DFT results

At the r2SCAN+rVV10 with HSE06 band edges level, a film of Ta (110) on ZnSnF₆ (011̄2) (remark: this method failed a lab check: a barrier's change between two metals on one substrate) shows an Ec − EF at the interface of 0.16 eV and an EF − Ev at the interface of 6.17 eV.
At the a dielectric-dependent hybrid with spin–orbit coupling level, a β-(AlₓGa₁₋ₓ)₂O₃ (x = 0.125)/β-(AlₓGa₁₋ₓ)₂O₃ (x = 0.375) heterostructure grown on β-Ga₂O₃(010) shows a conduction-band edge of β-Al₀.₇₅Ga₁.₂₅O₃ above that of β-Al₀.₂₅Ga₁.₇₅O₃ of 0.523 eV, a computed band gap Eg of β-Al₀.₂₅Ga₁.₇₅O₃ of 5.240 eV and a computed band gap Eg of β-Al₀.₇₅Ga₁.₂₅O₃ of 5.781 eV.
At the a dielectric-dependent hybrid with spin–orbit coupling level, a β-(AlₓGa₁₋ₓ)₂O₃ (x = 0.75)/β-Al₁.₂₅In₀.₂₅Ga₀.₅O₃ heterostructure grown on β-Al₁.₅Ga₀.₅O₃(010) shows a conduction-band edge of β-Al₁.₂₅In₀.₂₅Ga₀.₅O₃ above that of β-Al₁.₅Ga₀.₅O₃ of -0.888 eV, a computed band gap Eg of β-Al₁.₅Ga₀.₅O₃ of 7.064 eV and a computed band gap Eg of β-Al₁.₂₅In₀.₂₅Ga₀.₅O₃ of 6.192 eV.
According to r2SCAN+rVV10, NaH (100) with a BaSnO₃ (100) overlayer has a work of separation (WoS) of 1.50 J/m^2, a d_min (film–substrate) of 1.77 Å and an interface dipole of -0.04 eV.
At the r2SCAN+rVV10 level, cubic HfO₂ (111) with a NiB (010) overlayer shows a d_min (film–substrate) of 2.04 Å and an interface dipole of 0.62 eV.
According to r2SCAN+rVV10, single-layer WSe₂ in contact with NbC (100) has an unrelaxed work of adhesion of 0.536 J/m^2, a vertical separation dz at the interface of 3.178 Å, a WF of the contact of 3.715 eV and a vacuum-level shift ΔE_vac upon sheet adsorption of 0.143 eV.
At the r2SCAN+rVV10 level, Ga₂AsP (100) [zincblende (110)] with a ZnSiAs₂ (110) overlayer shows an interfacial separation energy per unit area of 1.90 J/m^2, a closest approach of atoms across the junction of 2.29 Å and an interface dipole of 0.03 eV.
According to r2SCAN+rVV10 with HSE06 band edges, P63/mmc Hf(10-10) on Pna21 ZnGeN2(100) (remark: this method failed a lab check: a barrier's change between two metals on one substrate) has an Ec − EF at the interface of 1.15 eV and an EF − Ev at the interface of 2.11 eV.